compound, system, functional, remark, log10 of the uptake rate on Ru(0001) over that on Ta2O5 (150 °C), log10 of the uptake rate on Ru(0001) over that on Ta2O5 (250 °C), log10 of the uptake rate on Ru(0001) over that on Ta2O5 (350 °C)
bare Ru(0001) versus amorphous Ta2O5 with 4.7 OH per nm², "initial uptake of tris(acetylacetonato)ruthenium with no inhibitor, precursor at 10 Pa", transition-state theory on r2SCAN+rVV10 (no better than guessing on published processes), "this method missed its lab check on sticking probabilities; first steps on ideal surfaces, not a film's selectivity; one patch of a glass that a learned potential made; the slab has a lower form; this approach missed its lab check on selectivity; uptake on Ru(0001) may be too high", 0.0, 6.9, 7.1